| Compound | Space group | Case | Method | Remark | Result |
|---|---|---|---|---|---|
| KN$_{2}$O$_{2}$SF$_{5}$ | P2$_{1}$/m, No. 11 | S-site Se, 1 in every 4 substituted | r²SCAN+D3(BJ) | - | substitutional energy 0.8 eV |
| Ba3V4O13 | C2/c | Br substituting for O (site 1 of 7), 1 in 26 | HSE06 | - | calculated maximum bandgap in the neighbourhood of the Fermi energy 2.461 eV; calculated occupied-unoccupied gap 1.488 eV; net spin magnetization integrated over the cell 1 μB; max. atomic spin moment m$_{s}$ 0.376 μB |
| AuSb | Pnma | Bi substituting for Sb, 1 in 16 | BEEF-vdW | - | density of states N(E) averaged over approximately E$_{F}$ ± 0.4 eV 0.376 states/eV per atom |
| Zr$_{2}$BTe | P6$_{3}$/mmc, No. 194 | neutral vacant Te site, 32-atom simulation cell | r2SCAN | - | density of states N(E) averaged over approximately E$_{F}$ ± 0.4 eV 0.484 states/eV per atom |
| Pt$_{2}$Pd | I4/mmm, No. 139 | - | PBEsol+DMFT | - | largest local d moment surviving at long times in the paramagnet 0.086 μB; instantaneous d-shell moment (maximum over sites) 0.769 μB; quasiparticle mass enhancement factor m*/m$_{b}$ 1.042 |
| CrPdAu$_{2}$ | P4/mmm, No. 123 | - | r2SCAN | - | density of states N(E) averaged over approximately E$_{F}$ ± 0.4 eV 0.589 states/eV per atom; spin polarization around the Fermi energy 75.73 %; max. atomic spin moment m$_{s}$ 3.820 μB |
| MnP-type platinum silicide | - | Pt-site Al, 1 in every 16 substituted | r2SCAN | doubtful: the k-mesh, or the interpolation on it, may be too coarse | cell parameter a 5.593 Å; b lattice parameter 3.626 Å; length of lattice vector c 5.960 Å |
| Nb$_{3}$V | Fm$\bar{3}$m, No. 225 | (110) slab, 4.5 Å slab | PET-MAD-S 1.6 (machine-learned potential) | - | surface energy per unit area 2.3 J m-2 |
| Y$_{2}$H$_{2}$ClI$_{3}$ | P3m1, No. 156 | Cl-site Se, 1 in every 4 substituted | r²SCAN+D3(BJ)-ATM | - | net spin magnetization integrated over the cell 0.911 μB; max. atomic spin moment m$_{s}$ 0.427 μB |
| Hf$_{3}$TiTe$_{8}$ | R$\bar{3}$m, No. 166 | 2D sheet, 1 layer thick | rVV10 | - | cleaving energy 0.4 J m-2 |
| BaRhIn$_{2}$ | - | slab cut parallel to the (001) plane, thickness ≈ 8 Å, Mg substituted for the outermost In | HSE06 | - | density of states N(E) averaged over approximately E$_{F}$ ± 0.2 eV 0.445 states/eV per atom |
| YScAuAg | F-43m | (110) surface, 7.4 Å film | r2SCAN | - | calculated VBM–CBM gap 0.0 eV |
| Zr$_{3}$TiN$_{4}$ | I4/mmm, No. 139 | N-site P (next to 1 Ti and 5 Zr), 1 in every 16 substituted | PBEsol | - | substitutional energy 3.7 eV |
| Y3Pt8Cu | Cm | neutral Y-on-Pt antisite (site 1 of 4), 36-atom cell | HSE06 | - | density of states N(E) averaged over approximately E$_{F}$ ± 0.4 eV 0.387 states/eV per atom |
| Hf$_{2}$V$_{3}$Co | R$\bar{3}$m, No. 166 | neutral interstitial B, 24-atom cell, chemical potentials of the pure elements | MS0 | doubtful: it includes the strain energy of another functional's geometry | formation enthalpy 0.3 eV |
| Co4Pt6Ni2CuAu3 | P1 | - | HSE06 | - | density of states N(E) averaged over approximately E$_{F}$ ± 0.4 eV 0.301 states/eV per atom; spin polarization around the Fermi energy -18.58 %; max. atomic spin moment m$_{s}$ 2.284 μB |